DFT results

| Compound | Symmetry | System | Functional | Result |
|---|---|---|---|---|
| GaAl<sub>3</sub>P<sub>3</sub>Bi | R3m, No. 160 | - | LDA | heat of formation -0.3 eV atom⁻¹ |
| Cu<sub>2</sub>Al (10-10) surface | P-3m1, No. 164 | 10.7 Å thick film | r2SCAN | average nearest-neighbour interatomic distance 2.464 Å; vertical distance between the film's topmost and bottommost nuclei 9.273 Å; shortest interatomic contact 2.395 Å |
| Pd<sub>2</sub>S<sub>3</sub> | Pmmn, No. 59 | isolated sheet, layer number N = 1 | HSE06+D3 | E<sub>vac</sub> − E<sub>CBM</sub> 4.2 eV |
| tetragonal Heusler FeRh<sub>2</sub>Sn (100) surface | - | 8.2 Å thick film | r2SCAN | average nearest-neighbour interatomic distance 2.641 Å; vertical distance between the film's topmost and bottommost nuclei 6.639 Å; shortest interatomic contact 2.575 Å |